Simulation summary

According to r²SCAN shifted to the HSE06 gap, BaLa4Si3O13 (P63) has a n(0) of 1.82, a high-frequency relative permittivity of 3.31, a real part of the complex refractive index at 589 nm of 1.84, a static electronic birefringence of 0.020, an optical birefringence at 589 nm of 0.022 and an Abbe number of 55.
At the r²SCAN level, AgIr4S8 (C2/m) shows a ratio of absorption cross-section to particle volume for a small sphere suspended in water at wavelengths of 400 to 700 nm of 6.6 μm²/μm³ and a ratio of absorption cross-section to particle volume for a small sphere suspended in water at wavelengths of 700 to 1350 nm of 3.1 μm²/μm³.
According to r²SCAN, PdSb2O6 (P42/mnm) has a B/G of 2.40, a longitudinal acoustic velocity of 6.66 km/s, a transverse wave speed cT of 3.45 km/s, a mean sound velocity vm of 3.86 km/s, a TD of 502 K and a minimum lattice thermal conductivity of 1.4 W/mK.
At the r²SCAN level, ordered Ba0.5Ca0.5RhN (P-4m2) (remark: metallic, and in good metals electrons carry most of the heat) shows a B/G of 2.25, a longitudinal acoustic velocity of 5.26 km/s, a transverse wave speed cT of 2.78 km/s, a mean sound velocity vm of 3.11 km/s, a TD of 351 K and a minimum lattice thermal conductivity of 0.87 W/mK.